{"formula": "YInSn", "sg": "Cmcm", "xc": "DFT (r2SCAN)", "bulk modulus B_0 [GPa]": 61}